Computed values

Formula; Space group; System; Method; Result
monoclinic BaAgBiTe₃; No. 11; -; r²SCAN; cell volume per atom 35.1 Å^3/atom
monoclinic LaAlSe₂; No. 8; at 6 GPa; SCAN+rVV10; "optical absorption threshold at 10 per micron 1.287 eV; R(589 nm) 44.79 %; n at 589 nm 4.142; optical constant k at λ = 589 nm 1.889; n at 193 nm 2.048; optical constant k at λ = 193 nm 2.205"
rhombohedral LiGe₂; No. 166; -; GGA-PBEsol; formation energy per atom -0.14 eV atom⁻¹
trigonal NbV₅C₃; No. 157; -; r2SCAN+D3(BJ)+SOC; formation energy per atom -0.56 eV atom⁻¹